monoclinic hafnium oxide [P2_1/c, #14], Se on the O site, on the 4e site with 3 Hf + 1 O neighbours at a mean 2.19 Å by r2SCAN with HSE06 band edges (remark: the host's gap may be too narrow; the carriers probably lie mostly on the host's atoms) → transition level (0/2+) above Ev 2.19 eV, transition level (0/2+) below Ec 3.50 eV
gaseous Te(NH2), name: amidotellurium by ωB97M-V without VV10//ωB97X-D3(BJ) → dipole moment 1.45 D
osmium (Os) [P6_3/mmc, #194], unsupported 1.78-nm-thick nanosheet with (11-20) faces, made, 13 atomic layers by r2SCAN (remark: not checked against measurements; the relaxation wasn't fully converged; magnetic here, unlike the bulk, perhaps spuriously) → E − E_bulk per atom at 0 K 0.430 eV per atom, energy relative to bulk, normalised to the nominal surface area (T = 0 K) 4.37 J/m^2
gas-phase reaction CoCp(CO) + Si(OH)(OSiH3)3 → CoH(OSi(OSiH3)3)Cp(CO), second reactant: a molecular model of a lone silanol; surface modeled: silica by ωB97M-V//ωB97X-D3(BJ) (remark: not checked against measurements) → H(products) − H(reactants) at 298 K 5.4 kJ/mol, Gibbs free energy of reaction at 100 °C and 1 bar 93.5 kJ/mol, Gibbs free energy of reaction at 200 °C and 1 bar 117.5 kJ/mol, Gibbs free energy of reaction at 300 °C and 1 bar 141.5 kJ/mol, Gibbs free energy of reaction at 400 °C and 1 bar 165.4 kJ/mol
Cd2Ge2Sr [I4/mmm, #139], r2SCAN structure by r2SCAN + SOC → ρ₀λ product along a (constant mean free path approximation) 26.4 ×10⁻¹⁶ Ω m², ρ₀λ product along c (constant mean free path approximation) 15.3 ×10⁻¹⁶ Ω m², ρ×λ figure of merit (constant mean free path, from the isotropic average of the conductivity tensor) 21.3 ×10⁻¹⁶ Ω m²
amorphous In-Ga oxide (In:Ga = 2:1), In atom (bonded to 6 O; 3.03 Å from the defect) at interstitial H (charge +1; as a hydroxyl; nearest metals In at 2.4 Å, In at 2.6 Å, In at 2.7 Å, In at 2.7 Å and Ga at 2.9 Å) by r2SCAN (remark: not checked against measurements; a learned potential made the glass; without the cell's charged background, about 0.2 eV higher per unit of positive charge; with the core hole its sign may differ) → In 1s binding energy shift without final-state effects, relative to the In average in the defect-free film 0.13 eV, defect-induced initial-state shift in the In 1s binding energy of the same atom 0.11 eV
amorphous InGaZnO4, In atom (bonded to 5 O; 3.27 Å from the defect) at interstitial H (charge -1; as a hydroxyl; nearest metals Ga at 2.3 Å, In at 2.8 Å, In at 2.9 Å, In at 3.2 Å and In at 3.3 Å) by LAK on r2SCAN geometries (remark: such values missed their lab check, which had only other elements; a learned potential made the glass; it may ionize in a larger cell; metals trap two of the electrons, and in HSE06 such forms are almost never as stable as charge +1) → quadrupole coupling constant C_Q of ¹¹⁵In 191 MHz
4H-silicon carbide, Cu on the Si site, on the 2b site with 4 C neighbours at a mean 1.89 Å by r2SCAN → nearest-neighbour Cu–C distance, charge state 0 2.00 Å, Cu displacement from the ideal lattice site, charge state 0 0.00 Å, nearest-neighbour Cu–C distance, charge state -1 1.99 Å, Cu displacement from the ideal lattice site, charge state -1 0.02 Å, nearest-neighbour Cu–C distance, charge state -2 2.01 Å, Cu displacement from the ideal lattice site, charge state -2 0.01 Å
Mn/Ru(0001) (single adatom) by transition-state theory on r2SCAN+rVV10 (remark: this method missed its lab check on barriers) → hopping rate per path in the easiest direction at 25 °C 5.5e+09 s⁻¹, hopping rate per path in the easiest direction at 100 °C 1.8e+10 s⁻¹, hopping rate per path in the easiest direction at 250 °C 7.3e+10 s⁻¹
wurtzite-type Ga0.75Sc0.25N with yttrium substituted on 8.33% of the cation sites, stress-free, one quasi-random Ga32Sc12Y4N48 cell by HSE06 (remark: not checked against measurements) → longitudinal acoustic velocity along c (open circuit) 6.99 km s⁻¹
a-Ta2O5 with a surface OH coverage of 4.7 per nm², reaction Ru(PhEt)(Et-chd) → RuC8H12* + C8H10* (Ru(PhEt)(Et-chd) = (1-ethyl-1,4-cyclohexadiene)(ethylbenzene)ruthenium), 1.27 nm² cell by optB88-vdW//r2SCAN+rVV10 (remark: not checked against measurements; one patch of a glass that a learned potential made; the slab has a lower form) → energy of the adsorbed products relative to the separated reactants, with surface annealing -0.69 eV
germanium (Ge) [Fd-3m, #227], iron interstitial at an intrinsic-type stacking fault with (111) fault plane, charge 0, relative to its lowest site in the bulk by HSE06 on r2SCAN geometries (VASP) (remark: not checked against measurements) → segregation energy at a site with 6 germanium neighbours, 1.6 Å from the fault centre -0.036 eV
SiHBr2 adsorbed on Si-terminated ZrSi2(021) (axes c < a < b) by rev-vdW-DF2 (remark: this method missed its lab check) → E_f [HBr(g)/SiH4(g)/H2(g) reference] -2.75 eV
a Si dangling bond (backed by three Si) with added H near the interface of HfO2 on Si(001), 0.6 Å into the Si from interface 1, the upper (001) face of Si against HfO2 by HISS (remark: one site in one model; a lower structure may be missing; the same calculation in HSE06 missed its lab check) → H binding energy at fixed charge state q = 0 (free-atom reference, positive = bound) 3.36 eV, hydrogen binding energy referenced to the free atom for a Fermi level in the middle of the silicon band gap (positive when bound) 3.36 eV, dissociation energy to release a free H atom with the Fermi level at the CBM of Si (positive if bound) 3.14 eV
CHCHCHCHC* on Al/Ir-terminated IrAl(110) by RPBE//rev-vdW-DF2 (remark: the same calculation in rev-vdW-DF2 missed its lab check) → formation energy relative to CH4(g) and H2(g) 7.67 eV
TiN(100) (clean surface), reaction H2 → H* + H* (with one H going to the surface's N), 1.16 nm² cell by optB88-vdW//r2SCAN+rVV10 (remark: r2SCAN+rVV10 missed its lab check on barriers) → activation barrier from the adsorbed state 0.95 eV, saddle-point energy relative to the isolated reactants 0.82 eV
amorphous Si2N2O with 1.7 NH2, 3.4 OH and 3.4 NH per nm², reaction N-H* + Si3H8 → N-SiH2(SiH3)* + SiH4, 1.18 nm² cell by rev-vdW-DF2//r2SCAN+rVV10 (remark: r2SCAN+rVV10 missed its lab check on barriers; its edge-sharing tetrahedra may be unusually reactive; one patch of a glass that a learned potential made; the slab has a lower form) → activation barrier from the adsorbed state 1.60 eV, saddle-point energy relative to the isolated reactants 1.08 eV
decomposition of adsorbed Ir(acac)3 to adsorbed Ir(acac)2 and adsorbed acetylacetonate on the iridium (111) surface precovered with 5.0 oxygen atoms per square nanometer, 1.61 nm² cell, acac: acetylacetonate by r2SCAN+rVV10//rev-vdW-DF2 (remark: the same calculation in rev-vdW-DF2 missed its lab check on clean surfaces' barriers; the clean surface was searched harder than the layer; DFT didn't follow the whole path; the clean surface's value is doubtful) → coverage-induced shift of the transition-state energy from its clean-surface value, both relative to the gas phase 0.40 eV
aluminum antimonide (AlSb) [F-43m, #216], helium interstitial at an intrinsic-type stacking fault with (111) fault plane, charge 0 by r2SCAN (VASP) (remark: not checked against measurements) → segregation energy at the lowest-energy site in the fault (negative = bound) -0.131 eV
the gas-phase dissociation SiMeCl3 → SiCl3 + CH3 by r2SCAN-D4//ωB97X-D3(BJ) (remark: not checked against measurements) → bond cleavage energy at 0 K 3.67 eV
dissociative electron ionisation of an isolated NbF4(NCO) molecule into NbF3(NCO)⁺, atomic fluorine and 2 outgoing electrons by r2SCAN-D4//ωB97X-D3(BJ) (remark: not checked against measurements) → Eth (thermochemical, 0 K) 12.94 eV
gaseous IrCp(OH2)⁻, quartet, in loosely held pieces, anion of: aqua(cyclopentadienyl)iridium by r2SCAN-D4//ωB97X-D3(BJ) → electronic energy of the doublet relative to the quartet 0.14 eV
bare Mo(110), reaction [C5H7O2]* + Mo(cht)(CO)3 → [C5H7O2]Mo(cht)(CO)2* + CO (Mo(cht)(CO)3 = tricarbonyl(cycloheptatriene)molybdenum) at a full inhibitor layer of acetylacetone (enol) (bound by Hacac → C5H7O2* + ½ H2; 3.3 per nm²), 1.54 nm² cell by r2SCAN+rVV10 (remark: an unconfirmed saddle) → Bader charge on the reacting O atom in the transition state -1.23 e, Bader charge on the reacting Mo atom in the transition state 1.47 e, Bader charge on the reacting C atom in the transition state 1.05 e
clean (0001)-oriented α-Al2O3 slab, reaction Al* + 3 HCl(g) + 2 NH3(g) → Al vacancy holding 3 H + AlCl3(NH3)2(g) at a top Al atom (originally bonded to 3 O), 1.37 nm² cell by r2SCAN+rVV10 (remark: not checked against measurements) → overall reaction energy, normalised to the number of atoms removed -4.09 eV
SiHBr3 bound to the Si-terminated (210) face of TiSi (unit cell with b < c < a) by r2SCAN+rVV10//rev-vdW-DF2 (remark: the same calculation in rev-vdW-DF2 missed its lab check on binding energies; some starts fell apart, so it may be short-lived) → Gibbs adsorption energy within the harmonic approximation at 200 °C and 10 Pa -0.45 eV, Gibbs adsorption energy within the harmonic approximation at 300 °C and 10 Pa -0.19 eV, Gibbs adsorption energy within the harmonic approximation at 400 °C and 10 Pa 0.07 eV
gaseous InH3(PMe3), name: trihydrido(trimethylphosphine)indium by CCSD(T)//ωB97X-D3(BJ) (remark: not checked against measurements) → vertical IE 9.27 eV, adiabatic ionization potential (cation consists of loosely bound fragments) 6.89 eV
pair of neutral Cr and Y atoms in vacuum, lowest electronic state found, relative to the separate atoms by scalar-relativistic r2SCAN (remark: not checked against measurements) → interaction energy at a separation of 2 Å -0.112 eV, interaction energy at a separation of 2.2 Å -0.496 eV
wurtzite zinc oxide, La on the Zn site, charge +1, no free-carrier scattering, 1e20 defects/cm³ by r2SCAN + T-matrix and Boltzmann transport (remark: this method missed its lab check on dopants that give free carriers; the longest shear waves are probably too slow) → average phonon-defect scattering rate at 0.5 THz due to the mass difference only 0.016 ns⁻¹, average phonon-defect scattering rate at 1 THz due to the mass difference only 0.29 ns⁻¹
cubic indium oxide, Sr on the In site, S6-symmetric In site, charge -1, no free-carrier scattering, 1e20 defects/cm³ by PBEsol (partly with r2SCAN force constants) + T-matrix and Boltzmann transport (remark: the same calculation in r2SCAN missed its lab check on dopants that give free carriers; the defect's scattering is probably a little low) → phonon thermal conductivity at 200 K 19.2 W/(m·K), phonon thermal conductivity at 400 K 8.58 W/(m·K), phonon thermal conductivity at 600 K 5.80 W/(m·K)
dissociative electron ionisation of an isolated GaH2(OH) molecule into GaH(OH)⁺, atomic hydrogen and 2 outgoing electrons by ωB97M-V//ωB97X-D3(BJ) (remark: not checked against measurements) → Eth (thermochemical, 0 K) 10.58 eV
gas-phase reaction Al(OtBu)3 → Al(OtBu)2 + OtBu by ωB97M-V//PBE0-D3(BJ) (remark: not checked against measurements) → BDE at 298 K 500.5 kJ/mol, reaction Gibbs free energy at 298 K and 1 bar 437 kJ/mol, reaction Gibbs free energy at 500 K and 1 bar 391 kJ/mol, reaction Gibbs free energy at 700 K and 1 bar 344 kJ/mol
Zn/Hf co-substituted wurtzite Al0.67Sc0.33N with cation-site fractions of 2.08% Zn and 2.08% Hf, stress-free, one quasi-random Al30Sc16HfZnN48 cell, single domain by LDA (remark: not checked against measurements) → elastic tensor component C11 304 GPa, elastic tensor component C12 160 GPa, elastic tensor component C13 142 GPa, elastic tensor component C33 179 GPa, elastic tensor component C44 100 GPa